- Cu<sub>2</sub>InAlTe<sub>4</sub> (space group I-4), mercury substituting for aluminum: the study of a defect (r2SCAN+rVV10, against HSE06's band edges) defect formation energy at mid-gap under the most favorable growth conditions -0.14 eV
- Sb2AsTe (space group R-3m), (10-14) surface: r2SCAN+rVV10 surface energy 0.36 J/m²
- Ca<sub>23</sub>CuSn<sub>4</sub>O<sub>32</sub> (space group Amm2): r2SCANh computed E<sub>gap</sub> 2.19 eV
- MgZrO3 (space group R-3), (01-15) surface: r²SCAN surface energy 1.27 J/m²